Computed values

[DFT-r2SCAN] hexagonal Rb3AuF8 (space group P6_3mc, no. 186): Au NQCC (absolute value) = 9.99 MHz, frequency of the uppermost Au NQR line = 5.00 MHz
[r²SCAN+rVV10] La2IrS (space group R-3m): Ir NQCC (absolute value) = 232 MHz, frequency of the uppermost Ir NQR line = 116 MHz
[DFT-r2SCAN] monoclinic Li4GaIrO6 (space group C2, no. 5): Ir NQCC (absolute value) = 372 MHz, frequency of the uppermost Ir NQR line = 186 MHz
[DFT-r2SCAN] orthorhombic BaLaSi2 (space group Amm2, no. 38): La NQCC (absolute value) = 37.7 MHz, frequency of the uppermost La NQR line = 7.52 MHz
[DFT-r2SCAN] orthorhombic LaIrSi2 (space group Cmcm, no. 63): Ir NQCC (absolute value) = 77.1 MHz, frequency of the uppermost Ir NQR line = 44.0 MHz
[r²SCAN+rVV10] tetragonal Cs2NbAt2Br4 (space group I4/mmm, no. 139): Nb NQCC (absolute value) = 85.5 MHz, frequency of the uppermost Nb NQR line = 14.1 MHz, At-site Vzz = 64.7 ×10²¹ V/m², quadrupole asymmetry parameter for astatine = 0.39, Br-site Vzz = 15.9 ×10²¹ V/m², quadrupole asymmetry parameter for bromine = 0.31
[r²SCAN+rVV10] Cu2HgSiTe3S (space group Cm): Hg NQCC (absolute value) = 180 MHz, frequency of the uppermost Hg NQR line = 94.4 MHz
[DFT-r2SCAN] orthorhombic Ca3MgAu2 (space group Immm, no. 71): Au NQCC (absolute value) = 122 MHz, frequency of the uppermost Au NQR line = 69.5 MHz